Computed values

Compound; Space group; Method; Density of states within about 0.2 eV of the Fermi level [states/eV per atom]
Sc4Ag2HgAl; R-3m; r2SCAN+SOC; 0.704